First-principles data

HSE06 run on tetragonal Br6Cs2HgPt(100) (No. 139), 3.9 Å film finished: ionization energy = 6.27 eV
r2SCAN run on trigonal AlGaPSb (No. 156), neutral Sb_P defect (site 1 of 3), 48-atom cell finished: mean outward shift of the defect site's first shell of neighbours = 0.168 Å, largest shift of a host atom = 0.200 Å
PET-OMAD-S (machine-learned potential) run on rock-salt NbC (Fm-3m), La substituting for Nb, 1 in 27 finished: substitution energy = 3.78 eV
GW (G0W0@r2SCAN) run on tetragonal HfO4Si (No. 141), Br_O defect, 1 in 24 (remark: doubtful) finished: computed widest gap near the Fermi level = 2.914 eV; vs experimental value: undoped HfO4Si (amorphous): band gap = 6.0 eV
vdW-DF2 run on tetragonal Ga3NbTi4(100) (No. 139), 10.9 Å film finished: work function = 4.69 eV
r2SCAN run on TiWP2 (P-3m1) finished: lattice constant a = 3.235 Å, lattice constant c = 6.498 Å, density = 8.279 g/cm³, mean distance to the nearest neighbour = 2.473 Å, shortest distance between two atoms = 2.470 Å
r2SCAN run on monoclinic Cu5GeNiSc2 (No. 8) finished: volume = 14.1 Å³ per atom
LDA run on AgAl, (100) thin film, about 9 Å thick ({110} on the underlying cubic axes), with In for the outermost Al (remark: doubtful) finished: density of states within about 0.2 eV of the Fermi level = 0.370 states/eV per atom
PBEsol run on SrCaGe (F-43m), (110) surface, 13.0 Å film finished: ionization energy = 3.14 eV
r2SCAN run on monoclinic CuGaO8W2 (No. 15), neutral V_Cu defect, 48-atom cell finished: mean outward shift of the defect site's first shell of neighbours = 0.067 Å, largest shift of a host atom = 0.100 Å
r2SCAN run on monoclinic AuFeLa3(010) (No. 12), 7.7 Å film finished: surface energy = 0.86 J/m²
HSE06 run on Cd3HgTe4 (P3m1), (11-20) surface, 6.9 Å film finished: surface energy = 0.19 J/m²